Calculated properties

r2SCAN+rVV10 gives BaAg₈Te₆ (space group R3̄) an avg. Bader vol. (Ag) of 20.2 Å^3, an avg. Bader vol. (Ba) of 28.5 Å^3 and an avg. Bader vol. (Te) of 38.7 Å^3. r2SCAN+U gives SrV(BO₃)₂ (space group P1̄) a G-modulus of 50.8 GPa, an elastic modulus (E) of 133 GPa, a ν of 0.31, a D_calc of 3.83 g/cm3, a B of 109 GPa and a universal anisotropic index of 3.1.